Calculated properties

Vanadium at the gallium position in InGaZnO4 (space group P2/m) (chemically ordered cations, lowest-energy relaxed structure in each charge state) was studied in r²SCAN (remark: the supercell may bias an open shell's anisotropy; not checked against measurements), where its lowest principal elastic dipole moment at charge +1 and EF = Ev (positive sign: defect expands the lattice) equals -0.6 eV, its second-largest principal value of the elastic dipole tensor Pij at q = +1 with the Fermi level at the valence band edge (positive sign for expansion) equals 1.3 eV and its P1 in the +1 charge state for EF = Ev (elastic dipole principal values ordered P1 ≥ P2 ≥ P3, positive for dilatation of the crystal) equals 6.7 eV.
Within vdW-DF2, Si(nPr)Cl3 adsorbed on bare θ-TaN(0001), ending in Ta (coverage 1.12 per nm², intact) (remark: the same calculation in r2SCAN+rVV10 missed its lab check; the surface is metastable, as it has a lower form; at best metastable, as a reacted form is lower in r2SCAN+rVV10) is found to have an adsorbate binding energy Eb (more negative = stronger binding) of -0.50 eV.
Within ωB97M-V//ωB97X-D3(BJ), the electron-induced loss of a singly charged chlorine cation from gas-phase SiFCl3 leaving neutral SiFCl2 and 2 free electrons (remark: not checked against measurements) is found to have a 0 K thermochemical limit for the reaction of 17.86 eV.
Within LDA on r²SCAN+rVV10 geometries, an unsupported (100) nanosheet comprising 2 cationic layers of c-ZrO2 (Fm-3m) (clean slab with symmetry constraints) (remark: not checked against measurements) is found to have an E(parent bulk) − E(monoclinic P21/c bulk) of 94.9 meV per cation.
A hafnium substitutional (HfC) in C (space group Fd-3m) (in the q = 0 charge state) was studied in r²SCAN (remark: such values missed their lab check), where its initial-state C 1s BE shift vs. the perfect crystal (avg. of 3 atoms, 1.9 Å from defect center) equals -2.04 eV, its C 1s EB(defective) − EB(pristine) in the initial-state picture for an atom 2.1 Å from the defect centre equals -1.95 eV, its initial-state C 1s BE shift vs. the perfect crystal (avg. of 3 atoms, 2.3 Å from defect center) equals 0.62 eV, its initial-state C 1s BE shift vs. the perfect crystal (avg. of 3 atoms, 2.6 Å from defect center) equals 0.68 eV and its initial-state C 1s BE shift vs. the perfect crystal (avg. of 5 atoms, 2.7 Å from defect center) equals -0.02 eV.
Within scalar-relativistic MP2, the Mg + Te system (two neutral atoms in free space) (lowest state found, E(AB) − E(A) − E(B)) (remark: not checked against measurements) is found to have an interatomic potential at 2 Å of 0.121 eV, an interatomic potential at 2.2 Å of -1.258 eV and an interatomic potential at 2.4 Å of -1.647 eV.
Within HSE06 on r²SCAN geometries, cubic SiC (3C, F-43m) doped with 7.6×10²⁰ cm⁻³ Bi (1.56% of the C sites) (periodic dopants in the neutral charge state, lattice vectors of the r2SCAN-relaxed undoped host, spin-orbit effects omitted) (remark: this method missed its lab check) is found to have an optical effective mass of the conduction electrons of 0.324 m₀ and a plasma energy Ep without background dielectric screening of 1.79 eV.
Tetrakis(ethylmethylamido)hafnium adsorbed on Cu(111) (clean surface) (lateral cell area: 1.48 nm²) was studied in r²SCAN+rVV10, where its Δμ per cell on adsorption (positive for positive end outward) equals 1.13 e Å, its work-function shift on adsorption equals -1.37 eV, its vibrational zero-point term in the adsorption energy equals 0.04 eV and its entropy of adsorption in the harmonic approximation at 250 °C and 1 bar equals -265 J/(mol K).
A Zn atom (bonded to 4 O; 3.30 Å from the defect) at interstitial H (charge +1; as a hydroxyl; nearest metals In at 2.5 Å, Zn at 2.5 Å, Zn at 2.5 Å, Zn at 2.7 Å and In at 2.8 Å) in amorphous In-Ga-Zn-O (In:Ga:Zn = 1:1:4) was studied in LAK on r²SCAN geometries (remark: such values missed their lab check; a learned potential made the glass; includes a lasting rearrangement of the glass), where its ⁶⁷Zn quadrupole coupling constant (C_Q) equals 27.5 MHz.
Within r²SCAN, an O atom (bonded to 1 Ga and 3 Zn; 3.22 Å from the defect) at interstitial H (charge +1; as a hydroxyl; nearest metals Ga at 2.4 Å, Zn at 2.5 Å, Zn at 2.6 Å, Ga at 2.8 Å and Zn at 3.1 Å) in a-GaZnO (Ga:Zn = 1:2) (remark: such values missed their lab check; a learned potential made the glass) is found to have a NQCC C_Q for ¹⁷O of 2.29 MHz and an electric-field-gradient (EFG) asymmetry η of 0.80.
Within rev-vdW-DF2, the reaction Al(CH3)Cl2* → Al(CH3)Cl* + Cl* on Ru(0001) (remark: this method missed its lab check; the path may not begin at the reactant's pose; no saddle, as the path falls straight to the products) is found to have a peak energy of the proposed reaction pathway with respect to the gaseous reactant of -2.33 eV.
wurtzite AlN alloyed with B and Lu at 16.7% and 16.7% of the cation sites, respectively (no applied stress, one SQS realization with cell contents Al32B8Lu8N48, uniformly poled (one domain)) was studied in r²SCAN (remark: not checked against measurements), where its C11 equals 303 GPa, its C12 equals 132 GPa, its C13 equals 116 GPa, its C33 equals 273 GPa and its C44 equals 102 GPa.
Within DD-r²SCAN + one-dimensional multiphonon theory with HSE06 coupling, the tin–vacancy complex (SnSi–VO) in α-quartz SiO2 (net magnetization 1 μB (q = -1), 0 μB (q = -2)) (remark: the same atoms are lower as another defect; the repulsion is overstated; such values missed their lab check badly, and real capture can be far faster) is found to have a σn (direct multiphonon, 300 K, q = -1) of 1.2e-19 cm².
Within GGA-PBEsol, an arsenic interstitial (As_i) in HfZrO4 (space group Pc) (ordered alloy, lowest-energy configuration along the migration path) (remark: a rival form or path lies close; not checked against measurements) is found to have a defect relaxation volume in charge state -1 at EF = E_VBM of 22.1 Å^3 and a relaxation volume for q = -1, EF at the CBM of 19.9 Å^3.
the aqueous cleavage of the Si-C bond of Si(OH)3-CH2OH (a cluster model of a low-k film, as made or after a plasma) by HF (with 3 extra explicit water molecules and 1 M etchant, via an associative route) was studied in B3LYP-D4/C-PCM (remark: this method missed its lab check), where its rise in G at 25 °C evaluated between the same two points as the ωB97M-V barrier equals 169.3 kJ mol⁻¹.
Within transition-state theory on rev-vdW-DF2//r²SCAN+rVV10 (no better than guessing on published processes), the initial uptake of HfCl4 after the inhibitor butylphosphonic acid (100 Pa; a full layer wherever it stays) on clean Cu(111) compared with amorphous SiO2 with an OH density of 4.1 nm⁻² (p_precursor = 10 Pa) (remark: this method missed its lab check on sticking probabilities; first steps on ideal surfaces, not a film's selectivity; one patch of a glass that a learned potential made; the limits are for a further step that takes 1 s or no time; the slab has a lower form; this approach missed its lab check on selectivity; uptake on Cu(111) is rough; uptake on SiO2 may be too high) is found to have a lower bound on the orders of magnitude by which uptake is faster on Cu(111) than on SiO2 at 150 °C of -19.6, a lower bound on the orders of magnitude by which uptake is faster on Cu(111) than on SiO2 at 250 °C of -19.1, a lower bound on the orders of magnitude by which uptake is faster on Cu(111) than on SiO2 at 350 °C of -18.7, an upper limit of log10 of the uptake rate on Cu(111) over that on SiO2 at 150 °C of -13.1, an upper limit of log10 of the uptake rate on Cu(111) over that on SiO2 at 250 °C of -11.3 and an upper limit of log10 of the uptake rate on Cu(111) over that on SiO2 at 350 °C of -10.1.